Calculated properties

Compound & Space group & Functional & Elastic stiffness constant C44 [GPa] & Poisson's ratio (Hill) & Aggregate compressional wave velocity V_P [km s⁻¹] & Transverse sound velocity v_t of the polycrystalline aggregate [km s⁻¹] & Θ_D (elastic) [K] \\
\hline
AsIn2P & P4/mmm, #123 & PET-OMAD-S (machine-learned potential) & 18.44 & 0.302 & 4.139 & 2.205 & 263.8 \\
Mg2SeTe & I-42d & DFT (r2SCAN) & 22.88 & 0.339 & 4.260 & 2.102 & 226.8 \\